Simulation summary

With DFT (r2SCAN), we obtain for Bi<sub>8</sub>In<sub>3</sub>IrTa<sub>3</sub>SbO<sub>28</sub>(11-2) (No. 1) (remark: may be polar) a surface energy σ of 0.89 J/m².

As measured, YMnO3 (hexagonal, P63cm) has a saturation moment per atom of 0.04 μB (in a saturating field, average per Mn over oxygen-deficient strained film on Al2O3 with coexisting ferromagnetic and antiferromagnetic regions, SQUID magnetometry). Calculations on orthorhombic YMnO<sub>3</sub> (No. 62) with r²SCAN+U yield a total magnetic moment per atom of 0.80 μB per atom.

With the study of adsorption in HSE06 (starting from r²SCAN's structures), we obtain for the (0001) surface of ZnAl (R-3m) a DFT-HSE06 adsorption energy of atomic chlorine of -0.52 eV.

With r²SCAN+rVV10, we obtain for BiHfS3Cl (Pnma) a total magnetic moment per atom of 0.00 μB per atom.